r²SCAN with a full core hole gives an O atom (neighbours Ga at 1.82 Å (which has 4 O), Zn at 2.02 Å (5 O), In at 2.10 Å (6 O)) in amorphous InGaZnO4 (quenched sample no. 5, free of defects, convolved with a 1 eV broadening function, energies calibrated on the observed peak of ZnO) (remark: such values missed their lab check; a learned potential made the glass) an O K-edge absorption onset at a cross section of 0.25 Mb of 531.76 eV, an O K-edge absorption centroid position in the 528–548 eV window of 538.51 eV, a location of the 1st of 3 maxima in the O K-edge absorption cross-section of 533.6 eV, a hν at the 2nd of 3 O K-edge absorption maxima of 539.0 eV and an O K-edge absorption peak energy (3rd of 3 peaks) of 543.0 eV.